Simulation summary

NiFeHTeO6 in No. 4 by r2SCAN+U -> maximum local magnetic moment 3.97 μB, magnetization 0.00 T, energy of the lowest non-ferromagnetic order relative to the ferromagnetic state -69 meV per magnetic atom
Zr2TeBr2 in No. 194 by r2SCAN+D4 -> mean atomic volume 25.3 A^3/atom
FeCoCu2Be3 in I4mm, double counting: fixed, bands: r2scan, kelvin: 600 by r2SCAN+DMFT at 600 K with a fixed double counting -> percentage of magnetic-ion-derived states at the poorer edge of the DMFT gap Eg, reported as 0 if Eg is zero or set by a wide band 0.00 %
NiPtGeO5 in No. 14 by r2SCAN+U -> mean atomic volume 10.1 A^3/atom